DFT (r2SCAN) gives the B-doped Σ19 (116)[11̄0] symmetric tilt grain boundary of bcc W (areal solute density 1.62 atoms/nm²) (remark: this method missed its lab check) a strongest-binding-site segregation energy, relative to the most stable site in bulk W (negative if bound) of -4.09 eV.